formula & symmetry & system & functional & remark & change in the relaxed work of separation per N atom (its segregation energy from the crystal to the new surface, negative if it embrittles) [eV] & relative change in the relaxed work of separation (from the pure crystal's) [%] & relaxed work of separation (both faces together) [J/m²] \\
\hline
MoSi2 & I4/mmm & cleavage through a sheet of N on Si sites in the (001) plane, C11b structure, 2.44 N per nm² or 1 per 4 primitive cells of the plane, neutral cell, cut between atomic planes 1.33 Å apart, with Si outermost on both sides & PBEsol on rescaled r²SCAN geometries & not checked against measurements & -2.58 & -19.2 & 4.26 \\